| compound | system | method | remark | infrared intensity (per cell, field normal to the surface) [km/mol] |
|---|---|---|---|---|
| α-cristobalite SiO$_{2}$(101) at a coverage of 4.9 NH$_{2}$ nm⁻² | band of the antisymmetric N-H stretch of weakly hydrogen-bonded NH2 bonded to Si (3 modes per cell) at the reacting site before the step N-H* + Hf(NEtMe)4 → N-Hf(NEtMe)3* + HNEtMe, cell covering 1.6 square nanometres | DFT-PBEsol | not checked against measurements; one of several forms of this termination | 22 |
| Si(110) surface with all other sites capped by H | band of the umbrella of SiH3 bonded to Ge (2 modes per cell) at the reacting site after the step Si2H6(g) → SiH3* + SiH3* (at two bonded surface atoms (bare Ge and bare Ge)), cell covering 1.3 square nanometres | DFT-PBEsol | not checked against measurements; the product may have lower forms | 140 |